formula & system & functional & remark & result \\
\hline
a-InGaZnO$_4$ cooled at a rate of 270 × 10¹² K/s & metal with a share of the trapped electrons at an O vacancy (charge 0) & HSE06 on r2SCAN geometries & such values missed their lab check; a learned potential made the glass; some sites aren't minima in HSE06; some sites include a lasting rearrangement of the glass & mean absolute ⁶⁷Zn quadrupolar coupling constant C_Q over 11 sites where that atom is Zn 26.1 MHz; smallest absolute ⁶⁷Zn NQCC (C_Q) of 11 sites with Zn in that position 9.6 MHz; max abs(C_Q) of ⁶⁷Zn over 11 sites where the atom is Zn 47.8 MHz; variability (1 SD) in the magnitude of the ⁶⁷Zn QCC (C_Q) across 11 Zn-occupied sites 12.8 MHz \\
a-Ga-Zn-O (cation ratio Ga:Zn = 1:1) & metal with a share of the trapped electrons at an O vacancy holding one H (charge -1; with two electrons trapped on metals) & LAK on r2SCAN geometries & such values missed their lab check; a learned potential made the glass; most sites are probably less stable than at charge +1 & mean absolute ⁶⁷Zn quadrupolar coupling constant C_Q over 4 sites where that atom is Zn 30.8 MHz; smallest absolute ⁶⁷Zn NQCC (C_Q) of 4 sites with Zn in that position 21.0 MHz; max abs(C_Q) of ⁶⁷Zn over 4 sites where the atom is Zn 46.7 MHz; variability (1 SD) in the magnitude of the ⁶⁷Zn QCC (C_Q) across 4 Zn-occupied sites 12.2 MHz; ⁷¹Ga nuclear quadrupole coupling constant C_Q (mean absolute value, 8 sites with Ga in that position) 24.6 MHz; minimum absolute ⁷¹Ga quadrupolar coupling constant C_Q among 8 sites where that atom is Ga 16.6 MHz \\
amorphous In-Ga-Zn oxide (In:Ga:Zn = 2:1:2) & metal with a share of the trapped electrons at interstitial H (charge -1; with two electrons trapped on metals) & r2SCAN & such values missed their lab check; a learned potential made the glass; some sites may ionize in a larger cell; most sites include a lasting rearrangement of the glass; most sites are probably less stable than at charge +1 & mean absolute ⁶⁷Zn quadrupolar coupling constant C_Q over 9 sites where that atom is Zn 20.8 MHz; smallest absolute ⁶⁷Zn NQCC (C_Q) of 9 sites with Zn in that position 11.4 MHz; max abs(C_Q) of ⁶⁷Zn over 9 sites where the atom is Zn 31.6 MHz; variability (1 SD) in the magnitude of the ⁶⁷Zn QCC (C_Q) across 9 Zn-occupied sites 7.0 MHz \\
a-Ga-Zn-O (cation ratio Ga:Zn = 1:5) & metal atom (of those within 4 Å) whose 1s level changes most at interstitial H (charge +1) & LAK on r2SCAN geometries & such values missed their lab check; a learned potential made the glass; some sites include a lasting rearrangement of the glass & mean absolute ⁶⁷Zn quadrupolar coupling constant C_Q over 6 sites where that atom is Zn 22.1 MHz; smallest absolute ⁶⁷Zn NQCC (C_Q) of 6 sites with Zn in that position 14.5 MHz; max abs(C_Q) of ⁶⁷Zn over 6 sites where the atom is Zn 33.3 MHz; variability (1 SD) in the magnitude of the ⁶⁷Zn QCC (C_Q) across 6 Zn-occupied sites 6.2 MHz \\